Calculated properties

Compound; System; Theory; Remark; ΔE_seg for the lowest-energy segregation site, bulk Cu interstitial reference (negative = attractive) [eV]
grain-boundary O in fcc Cu (Σ19 symmetric tilt, (331) plane, [1-10] axis); one solute atom per 1.11 nm²; PBEsol; the same calculation in r2SCAN missed its lab check; -1.11